Formula & Space group & Case & Functional & Remark & Isotropic ²⁷Al hyperfine coupling a [MHz] & Axial ²⁷Al hyperfine coupling b (A∥ = a + 2b) [MHz] \\
\hline
wurtzite aluminium nitride & - & N vacancy complexed with Si replacing Al (V_N–Si_Al), charge +1, spin 1/2, about Cs symmetry, nucleus: Al with 4 N at 1.87 to 1.92 Å, 3.09 Å from the atom with the most spin, mean of 2 alike & HSE06 hybrid DFT & the isotropic part lacks core polarization & 12.0 & 1.14 \\
alpha-Al2O3 & R-3c & Hf on Al's site next to Zn on Al's site, charge +1, spin 1/2, about C1 symmetry, nucleus: Al with 6 O at 1.83 to 1.99 Å, 1.95 Å from the atom with the most spin & PBEsol on HSE06 geometries & HSE06, which gave the structure, may spread the hole too far; the isotropic part lacks core polarization & -7.75 & 0.48 \\